Computed values

Al₂Cr₂Se₅ (aluminum chromium selenide) in P6₃/mmc; r²SCAN+rVV10; calculated Eg 0.00 eV
Cs₂La₄Th₂Ge₅Se₇ in P1; GGA-PBEsol; formation energy from the elements -1.29 eV per atom
Pd₂PtAl₆ intermetallic in P1; r2SCAN meta-GGA; net magnetic moment μ 0.00 μB per atom
RbSr₃Cu₁₁CoO₁₆ in Cm; HSE06 hybrid DFT; volume per atom 14.2 A^3/atom
Ni37Os2O40 in P1; r²SCAN+U; highest magnetic moment on any atom 1.67 μ_B; μ_0M_s 0.03 T; energy by which FM order is favored over the best competing order -95 meV per magnetic atom
zinc-blende GaAs in F-43m; r2SCAN meta-GGA; density ρ 5.28 g cm⁻³; decomposition energy (negative if stable) -454 meV atom⁻¹; E_coh 3.31 eV per atom [measured: density = 5.32 g/cm³ (cubic, 298 K), cohesive energy = 3.18 eV per atom]
Li₂MgTi₃O₈ (lithium magnesium titanium oxide) in P6₃mc; HSE06 hybrid DFT; calculated Eg 4.17 eV
V₄Mn₃Cu intermetallic in Pmma; r2SCAN meta-GGA; density ρ 6.96 g cm⁻³; decomposition energy (negative if stable) 22 meV atom⁻¹; E_coh 4.18 eV per atom; DOS at the Fermi level 0.57 per eV per atom
Cd2InSbO6 in R3; r2SCAN meta-GGA; density ρ 7.11 g cm⁻³; decomposition energy (negative if stable) -3 meV atom⁻¹; E_coh 3.96 eV per atom [measured: Cd2InSbO6 (rhombohedral Mg3TeO6 type, R-3): density = 7.01 g/cm³ (X-ray density)]
CaTa8O18F6 in Pmmm; r2SCAN meta-GGA; bulk modulus B 97 GPa
Hg₂In₈SnSe₃S₁₃ in Cm; HSE06 hybrid DFT; calculated Eg 1.11 eV
SmCuPb in P63mc, (10-12) surface, another cut; r2SCAN meta-GGA; surface formation energy 1.09 J/m^2